We ran HSE06 on a B interstitial defect in cubic diamond (C) (net spin moment: 0 μB for charge -1, 1 μB for charge -2, metastable defect configuration for charge -1) (remark: the same atoms are lower as another defect; such values missed their lab check) and found that its emission width at 0 K (hole capture at charge -2) is 0.29 eV.
We ran LAK on r2SCAN geometries on a Ga atom (bonded to 5 O; 3.76 Å from the defect) at an O vacancy (charge +2; the missing O was bonded to 3 Ga; nearest metals Ga at 2.2 Å, Ga at 2.3 Å, Ga at 2.3 Å, Ga at 3.4 Å and In at 3.4 Å) in amorphous In-Ga-O with In:Ga = 1:5 (remark: such values missed their lab check; a learned potential made the glass; the sign means little, as η is near 1) and found that its quadrupole coupling C_Q of ⁷¹Ga is -15.5 MHz.
We ran G0W0@ωB97X-D3(BJ)//ωB97X-D3(BJ) on gaseous Zr(CH2tBu)Cl3 (name: trichloro(neopentyl)zirconium) (remark: not checked against measurements) and found that its binding energy of occupied level 7 (counted from the highest, with levels of like energy grouped) is 13.3 eV, its binding energy of occupied level 8 (counted from the highest, with levels of like energy grouped) is 13.3 eV, its binding energy of occupied level 9 (counted from the highest, with levels of like energy grouped) is 14.1 eV, its binding energy of occupied level 10 (counted from the highest, with levels of like energy grouped) is 14.5 eV, its binding energy of occupied level 11 (counted from the highest, with levels of like energy grouped) is 15.4 eV and its binding energy of occupied level 12 (counted from the highest, with levels of like energy grouped) is 15.8 eV.
When the reaction Ni(CO)4 → Ni(CO)3* + CO (neutral ligand's displacement) on hydroxyl-terminated α-Al2O3(0001), 15.3 bridging OH per nm² (surface supercell of 1.37 nm²) is calculated with r2SCAN+rVV10, the Bader charge of the reacting O atom at the transition state is -1.48 e, the Bader charge of the reacting Ni atom at the transition state is 0.61 e and the Bader charge of the reacting C atom at the transition state is 1.15 e.
When the reaction N-Zr(NH2)(NMe2)2* + NH3 → N-Zr(NH2)2(NMe2)* + HNMe2 (co-reactant's ligand exchange; following N-H* + Zr(NMe2)4 → N-Zr(NMe2)3* + HNMe2 and then N-Zr(NMe2)3* + NH3 → N-Zr(NH2)(NMe2)2* + HNMe2; the grafted Zr is bonded to one NH and one NH2 of the surface) on β-Si3N4(0001) with NH2 at 6.0 × 10¹⁴ cm⁻² and NH at 6.0 × 10¹⁴ cm⁻² (simulation cell of area 1.50 nm²) is calculated with r2SCAN+rVV10 (remark: this method missed its lab check on barriers), the activation barrier (from the adsorbed state) is 0.84 eV, the transition-state energy (relative to the separated reactants) is 0.26 eV, the reverse barrier (from the adsorbed products) is 0.74 eV and the overall barrier (largest rise from any state to a later one, desorption included) is 1.01 eV.
When an O atom (neighbours Zn at 1.98 Å (which has 5 O), Zn at 1.99 Å (4 O), Zn at 2.04 Å (4 O), In at 2.05 Å (5 O)) in low-density non-crystalline InGaZnO4 (mass density 5.53 g/cm³) (quenched sample no. 8, free of defects, convolved with a 1 eV broadening function, energies calibrated on the observed peak of ZnO) is calculated with LAK with a full core hole on r2SCAN geometries (remark: such values missed their lab check; a learned potential made the glass), the onset of the O K-edge absorption (where the cross-section reaches 0.25 Mb) is 531.36 eV, the centroid of the O K-edge absorption (over 528 to 548 eV) is 538.45 eV, the peak energy of the O K-edge absorption (1st of 4 peaks) is 534.9 eV, the peak energy of the O K-edge absorption (2nd of 4 peaks) is 536.5 eV, the peak energy of the O K-edge absorption (3rd of 4 peaks) is 538.4 eV and the peak energy of the O K-edge absorption (4th of 4 peaks) is 544.4 eV.
We ran binary-encounter-Bethe (BEB) theory on G0W0 levels//ωB97X-D3(BJ) on gaseous c-C3F6 (name: hexafluorocyclopropane) (remark: not checked against measurements) and found that its electron-impact ionization rate coefficient (Maxwellian electrons, kT = 2 eV) is 3.6e-17 m³/s, its electron-impact ionization rate coefficient (Maxwellian electrons, kT = 3 eV) is 5e-16 m³/s, its electron-impact ionization rate coefficient (Maxwellian electrons, kT = 5 eV) is 5.4e-15 m³/s and its electron-impact ionization rate coefficient (Maxwellian electrons, kT = 10 eV) is 4.4e-14 m³/s.
We ran r2SCAN on PBEsol geometries on Mo36Si54O10 with an amorphous structure (quenched from the melt) (remark: its elements have begun to separate, so it may depend on the cell's size; a learned potential made the glass) and found that its rough share of the projected density of states at the Fermi level (on Mo) is 89 %, its rough share of the projected density of states at the Fermi level (on Si) is 10 % and its rough share of the projected density of states at the Fermi level (on O) is 1 %.
We ran HSE06 ΔSCF on r2SCAN+rVV10 geometries on an O atom (in C5HF6O2; bonded to C, and to Ga of the surface; O-C 1.32 Å, O-surface Ga 1.87 Å) of reacted hexafluoroacetylacetone (enol) (split into C5HF6O2 (on Ga and N) and H (on N)) on bare GaN(10-10) (coverage 1.01 per nm²) (remark: its lab check passed, but had no case like this; other products may be lower) and found that its core-level O 1s binding energy (from the vacuum level of the adsorbate-free surface, calibrated to one measured line) is 536.64 eV.
When the first intermediate of Si-N bond cleavage by H3PO4 in the silicon nitride cluster model Si(NH2)2(OH)-NHSiH3 in water (6 further explicit waters, etchant at 1 mol/L, associative path; at this point: adduct) is calculated with ωB97M-V/SMD//B3LYP-D4, the Si-N Wiberg bond order (bond to the leaving group) is 0.77, the intrinsic atomic orbital charge on the central Si is 1.76 e and the intrinsic atomic orbital charge on the leaving N is -1.18 e.
We ran LC-ωPBE-D3(BJ)/SMD//B3LYP-D4 on the oxidative attack of aqueous HO2⁻ on the Ge–Si bond of the Ge(SiH3)(OH)2–SiH3 cluster model of SiGe (1 further explicit water, etchant at 1 mol/L, an alternative to the lowest path found, multistep oxidation) (remark: this method missed its lab check; with so few waters the barrier may be far off; ωB97M-V's barriers for Ge and SiGe are far above those from measured etch rates) and found that its Gibbs energy barrier at 25 °C (largest rise from the reactants or any minimum reached first) is 30.6 kJ/mol.
When a Ga atom (bonded to 5 O; to 4 O without the defect; 3.98 Å from the defect) at an O vacancy (charge 0; the missing O was bonded to 3 Ga; nearest metals Ga at 1.4 Å, Ga at 1.6 Å, Ga at 2.3 Å, In at 3.2 Å and In at 3.7 Å) in amorphous In-Ga oxide (In:Ga = 1:2) is calculated with r2SCAN (remark: not checked against measurements; a learned potential made the glass; includes a lasting rearrangement of the glass; with the core hole its sign may differ), the initial-state Ga 1s binding-energy shift (relative to its element's mean in the defect-free film) is 0.36 eV and the initial-state Ga 1s binding-energy shift (relative to the same atom without the defect) is -0.15 eV.
We ran r2SCAN with a full core hole on an O atom (of a hydroxyl; neighbours Zn at 1.94 Å (which has 4 O), Zn at 2.01 Å (4 O), Zn at 2.10 Å (4 O); H at 0.994 Å; 0.99 Å from the defect) at interstitial H (charge +1; as a hydroxyl; nearest metals Zn at 2.5 Å, Ga at 2.5 Å, Zn at 2.5 Å, Zn at 2.6 Å and Zn at 2.7 Å) in amorphous Ga-Zn-O with Ga:Zn = 1:5 (spectral broadening 1 eV, measured ZnO peak used as the energy calibration standard) (remark: not checked against measurements; a learned potential made the glass) and found that its peak cross-section of the O K-edge absorption (1st of 3 peaks) is 0.84 Mb, its peak cross-section of the O K-edge absorption (2nd of 3 peaks) is 1.41 Mb and its peak cross-section of the O K-edge absorption (3rd of 3 peaks) is 0.44 Mb.
When a surface Pd atom (bonded to 9 Pd, and to Mo of the adsorbate; level with the adsorbate-free surface's top heavy atom; one of 2 alike) beside the adsorbed product of the step MoCl5 → MoCl4* + Cl* on pristine palladium (111) substrate (at a coverage of 0.95/nm²) is calculated with r2SCAN+rVV10 (remark: may be in another magnetic state; the product may have lower forms), the shortest bond length Pd-Pd is 2.73 Å, the longest bond length Pd-Pd is 2.83 Å and the bond length Pd-Mo (to the adsorbate) is 3.24 Å.
When a C-on-Si antisite adjacent to a C-on-Si antisite in 4H-CSi (space group P63mc) (4H polytype, charge +1, spin 1/2, on the quasi-cubic site of Si and the quasi-cubic site of Si, about C1 symmetry, nucleus: C with 4 Si at 1.87 to 1.90 Å, 2.92 Å from the atom with the most spin) is calculated with r2SCAN on HSE06 geometries (remark: in a test radical the isotropic part was over 25% off the all-electron value), the isotropic ¹³C hyperfine coupling a is 17.9 MHz and the axial ¹³C hyperfine coupling b (A∥ = a + 2b) is 4.90 MHz.
We ran DD-PBE0 on HSE06 geometries on a Lu substitutional on Hf adjacent to a Li interstitial defect in monoclinic HfO2 (space group P21/c) (charge +1, spin 1/2, about C1 symmetry, nucleus: Lu with 7 O at 2.18 to 2.31 Å and 1 Li at 2.60 Å, part of the defect, 2.31 Å from the atom with the most spin) and found that its net spin on the atom (in its Voronoi cell) is -0.002 electrons.
When a Si atom (bonded to 4 N at 1.70 to 1.87 Å; 3.1 Å from the defect's centre; 2.3 Å into the amorphous Si3N4 from the interface at the Ga face (0001) of GaN) at an N dangling bond (backed by two Si) (charge +1; 3.6 Å into the amorphous Si3N4 from the interface at the Ga face (0001) of GaN) in a stack of Si3N4 on polar-face GaN is calculated with PBEsol ΔSCF on HSE06 geometries (remark: atoms' shifts narrowly missed their lab check; one small model of the interface; the frozen core made Si's shifts 12% too large in test molecules), the core-level Si 2p binding-energy shift (relative to the same atom without the defect) is 0.35 eV, the initial-state part of the Si 2p shift (relative to the same atom without the defect) is 0.37 eV and the final-state (screening) part of the Si 2p shift (relative to the same atom without the defect) is -0.02 eV.
We ran rev-vdW-DF2 on the reaction RuCp2* → Ru(cyclo[CCHCHCHCH])(Cp)* + H* on Al-terminated RuAl(100) precovered with 14.9 Al per nm² (A = 1.61 nm²) (remark: this method missed its lab check on clean surfaces' barriers; the layer is metastable; DFT didn't follow the whole path) and found that its energy of the transition state relative to the gas-phase reactant is 0.34 eV.
We ran r2SCAN+rVV10//rev-vdW-DF2 on the reaction CH3C(O)2CHC(O)O* → CH3C(O)2CC(O)O* + H* on Rh(100) (remark: not checked against measurements) and found that its reaction energy (each species adsorbed separately) is 0.09 eV.
We ran r2SCAN-D4/SMD//B3LYP-D4 on Si-N bond breaking by H2O in the water-solvated Si(NH2)3-N(CH3)SiH3 cluster model of SiCN (pure water, 3 explicit water molecules added, associative alternative to the lowest pathway identified) (remark: this method missed its lab check; ωB97M-V's Si-N barriers are far below those from measured etch rates) and found that its Gibbs energy barrier at 25 °C (largest rise from the reactants or any minimum reached first) is 92.6 kJ/mol.
We ran binary-encounter-Bethe (BEB) theory on G0W0 levels//ωB97X-D3(BJ) on gaseous LaCl2(OEt) (name: dichloro(ethoxo)lanthanum) (remark: not checked against measurements) and found that its total electron-impact ionization cross section at 100 eV is 19.6 Å², its total electron-impact ionization cross section at 200 eV is 15.4 Å², its total electron-impact ionization cross section at 500 eV is 8.89 Å² and its total electron-impact ionization cross section at 1000 eV is 5.36 Å².
We ran rev-vdW-DF2 on r2SCAN+rVV10 geometries on the reaction Si-Si + HBr → Si-Br + H-Si of one molecule with one Si-Si bond in amorphous SiOₓ with x = 1.75 (modelled as Si40O70) (at one 2.38 Å bond picked as typical, with the attacked Si bonded to 3 O and 1 Si, and the leaving Si to 3 O and 1 Si at angles of 107°, 108° and 118° to the bond) (remark: the same calculation in r2SCAN+rVV10 missed its lab check on reaction energies; the glass is a bond-switching model) and found that its reaction energy (from the free gas and the empty glass, negative if favourable) is 0.73 eV.
When interstitial Mg in GaAl7N8 (space group Cm) (an ordered alloy) is calculated with r2SCAN, the Bader charge of the Mg atom (defect charge +2) is 1.67 e and the Bader charge of the Mg atom (defect charge 0) is 1.67 e.
When an O atom (bonded to 4 In; 2.51 Å from the defect) at interstitial H (charge -1; as H on metal; nearest metals In at 1.8 Å, In at 1.9 Å, In at 3.0 Å, In at 3.1 Å and In at 3.1 Å) in amorphous In-Ga oxide (In:Ga = 3:1) is calculated with HSE06 on r2SCAN geometries (remark: such values missed their lab check; a learned potential made the glass; usually not the lowest form at this charge), the quadrupole coupling C_Q of ¹⁷O is 2.04 MHz.
We ran DD-r2SCAN on a Bi substitutional on Si in N2OSi2 (space group Cmc21) (M_tot = 1 μ_B at q = 0, M_tot = 0 μ_B at q = -1) (remark: such values missed their lab check) and found that its vertical emission energy if radiative (electron capture at charge 0) is 3.50 eV, its vertical photoionization energy (electron release from charge -1) is 5.85 eV, its vertical emission energy if radiative (hole capture at charge -1) is 2.19 eV and its vertical photoionization energy (hole release from charge 0) is 4.54 eV.
When a Zn atom (bonded to 4 O; 3.46 Å from the defect) at an O vacancy (charge 0; the missing O was bonded to 3 Ga; nearest metals Ga at 1.5 Å, Ga at 1.6 Å, Ga at 2.6 Å, Ga at 3.5 Å and Zn at 3.5 Å) in a-InGaZnO (In:Ga:Zn = 1:4:1) is calculated with LAK on r2SCAN geometries (remark: such values missed their lab check; a learned potential made the glass), the quadrupole coupling C_Q of ⁶⁷Zn is 38.7 MHz.
We ran r2SCAN+rVV10//rev-vdW-DF2 on C2H5 on Ir(111) in the presence of preadsorbed acac (3.1 ligands/nm²) (1.61 nm² cell, acac: acetylacetonate) (remark: the same calculation in rev-vdW-DF2 missed its lab check on clean surfaces; the layer rearranges into a higher form than its reference, and a lower one may exist; the layer has a lower arrangement that the search missed; the search may have missed a lower arrangement of the layer) and found that its formation energy (against CH4(g) and H2(g)) is 1.45 eV.
We ran PBEsol on an anatase-based superlattice with TiO2 and SnO2 layers parallel to the (100) plane (2 and 2 cation planes in turn, stress-free, space group Pmna, the ideal anatase cell's axes, single domain at 0 K and fixed strain) (remark: the same calculation in r2SCAN+rVV10 missed its lab check) and found that its mean static permittivity is 35.7, its static permittivity normal to the layers is 18.9, its static permittivity along a is 18.9, its static permittivity along b is 70.4 and its static permittivity along c is 17.7.
We ran r2SCAN on Ti occupying Al sites at the coincidence-lattice interface of NiAl(110) against Ta-terminated TaN(0001) (WC structure) (one solute atom per 1.51 nm², with TaN strained 1.5% and -0.6% to fit a 13:20 surface-cell match at 16.1° rotation) (remark: this method missed its lab check; an idealized interface, with no sites tried inside the TaN; the host has moments that may be an artifact; the conductor would break within itself first) and found that its Rice-Wang change in the work of separation per solute atom (negative if embrittling) (solute on the NiAl fracture surface) is -0.06 eV and its change in the work of separation per area (solute on the NiAl fracture surface) is -0.01 J/m².
We ran DD-PBE0 on interstitial H in amorphous In-W oxide (In:W = 5:1) (mean over sites) (remark: a learned potential made the glass; not checked against measurements; single trapped electrons weren't searched, and may be lower in hybrids) and found that its transition level below conduction band (+1/-1) is -0.01 eV, its transition level below conduction band (+1/-1, after any downhill hop at each charge) is 0.00 eV and its transition level below conduction band (+1/-1, counting only the hydride at -1) is -0.41 eV.
We ran LAK on r2SCAN geometries on a Zn atom (bonded to 4 O; 2.52 Å from the defect) at an O vacancy holding one H (charge -1; as H on metal; the missing O was bonded to 2 Ga and 1 Zn; nearest metals Ga at 1.5 Å, Ga at 1.7 Å, Zn at 2.1 Å, Zn at 3.2 Å and Zn at 3.4 Å) in amorphous In-Ga-Zn oxide (In:Ga:Zn = 1:1:2) (remark: such values missed their lab check; a learned potential made the glass; metals trap two of the electrons, and in HSE06 such forms are almost never as stable as charge +1; the sign means little, as η is near 1) and found that its quadrupole coupling C_Q of ⁶⁷Zn is 15.5 MHz.
When a single Mn adatom on monolayer h-BN under 1.5% of biaxial tension is calculated with rev-vdW-DF2 (remark: the same calculation in r2SCAN+rVV10 missed its lab check on metal adatoms; a closer site of lower spin may have been missed), the adsorption energy from the free atom (negative if bound) is -0.158 eV.